With LDA, we obtain for the (112̄0) face of Ga₂Mo₃VC₂ in P3m1 (7.5 Å film) (remark: doubtful: it includes the strain energy of another functional's geometry) a surface formation energy of 2.79 J m⁻². Calculations on TaBa₂N₃ in C2/c with MACE-MPA-0 (machine-learned potential) yield an average volume per atom of 20.6 Å3/atom. With HSE06, we obtain for P substituting for Si (site 1 of 4) in PbSi2C3 in P3m1 (1 in 12) a calculated maximum bandgap in the neighbourhood of the Fermi energy of 0.704 eV and a calculated gap between the highest occupied and lowest unoccupied levels of 0.000 eV. Calculations on Li substituting for Zn (site 3 of 5) in CdZn5Se3Te3 in Cm (1 in 15) with PBEsol yield an energy of substitution of -0.29 eV. Calculations on a neutral H interstitial in BeCdHgTe3 in Cm (36-atom cell, from the pure elements) with r2SCAN (remark: doubtful) yield an energy of formation of 1.76 eV. Calculations on the (100) face of AlCsH₂ in Cmcm (14.8 Å film) with r²SCAN+SOC (remark: doubtful: it includes the strain energy of another functional's geometry) yield a surface formation energy of 0.36 J m⁻². With r2SCAN, we obtain for Na incorporated on the Sn sublattice in stannite SnZnCu₂Se₄ (1 in 4) (remark: doubtful) a net magnetic moment of the simulation cell (spin only) of 0.015 μ_B and a maximum local spin moment of 0.001 μ_B. Calculations on Zn4SeS2Te in I-4 with Stillinger-Weber (force field) yield a bulk elastic modulus of 82 GPa. With r²SCAN+rVV10, we obtain for a neutral missing O atom in TaFeSr₂O₆ in Fm3̄m (30-atom cell) (remark: not the ground state; doubtful: the run may have ended in a false, metastable or unconverged electronic or spin state) a maximum local spin moment of 3.860 μ_B. Calculations on Ca incorporated on the Pd sublattice in pyrite-type PdN₂ in Pa3̄ (1 in 8) with HSE06 (remark: doubtful: it includes the strain energy of another functional's geometry) yield an energy of substitution of -2.76 eV. With PBEsol, we obtain for a neutral missing B atom in WB₂ in R3̄m (36-atom cell, B-rich) an energy of formation of 3.76 eV. Calculations on the (010) face of AlTa₃ in Cmcm (9.5 Å film) with PBEsol yield a calculated energy gap of 0.00 eV. As measured, bulk AlTa3 (phase not stated) has a band gap of 0 eV (metallic, no gap). Calculations on Zn₅Pd in Amm2 with PBEsol yield a bulk elastic modulus of 120 GPa. With r²SCAN+D3(BJ), we obtain for a 2D slab of TiHf₂Se₄Te₂ in C2/m (1 layer) a mean nearest-neighbor separation of 2.658 Å, a geometric thickness (center to center of the outermost atoms) of 3.643 Å, an a of 3.758 Å and a cell parameter along the b axis of 19.55 Å. With PBEsol+DMFT, we obtain for the (112̄0) face of Al₂Cu₄Ti₃ in P3̄m1 (6.4 Å film) a largest lasting magnetic moment of any d shell in the paramagnetic regime of 0.656 μ_B, a largest instantaneous d-electron local moment of 1.771 μ_B and a quasi-particle mass in units of the bare band mass of 1.488. With r²SCAN+rVV10, we obtain for a neutral missing Br atom in VMnTlBr₆ in P312 (27-atom cell) a density of electronic states g(E) within roughly 0.4 eV on either side of the Fermi level of 0.231 states/eV per atom, a spin polarization near EF of 100 %, a net magnetic moment of the simulation cell (spin only) of 22 μ_B and a maximum local spin moment of 4.586 μ_B. With HSE06, we obtain for BaSrNi2O6 in P-6m2 an average volume per atom of 12.6 Å3/atom. Calculations on the (112̄0) face of SnCdPb₂Se₄ in R3m (4.2 Å film) with SG4 (remark: doubtful: it includes the strain energy of another functional's geometry) yield a surface formation energy of 0.21 J m⁻². With v2-sregTM, we obtain for the (100) face of ZnCdMgTe₃ in Imm2 (8.9 Å film) a CBM depth below vacuum of 3.54 eV. With HSE06, we obtain for the (010) face of CsPO₂H₂ in Pnma (9.9 Å film) a calculated minimum vertical band gap of 5.757 eV. With r2SCAN, we obtain for the (010) face of CoZrGe in Pnma (9.7 Å film) a mean nearest-neighbor separation of 2.439 Å, a z_max − z_min of the slab's atomic positions of 8.302 Å and a shortest interatomic contact of 2.312 Å. With r2SCAN, we obtain for a neutral missing Ti atom (next to 2 Al, 2 Mo and 8 Ti) in Al₃MoTi₄ in Cm (32-atom cell) a density of electronic states g(E) within roughly 0.4 eV on either side of the Fermi level of 0.847 states/eV per atom. With PBEsol, we obtain for AgSnBi in I4mm a lowest zone-center optical phonon frequency (negative if imaginary) of 28.74 cm⁻¹. With HSE06, we obtain for the (010) face of Al₃GaN₂P₂ in Cm (8.6 Å film) a CBM depth below vacuum of 3.48 eV.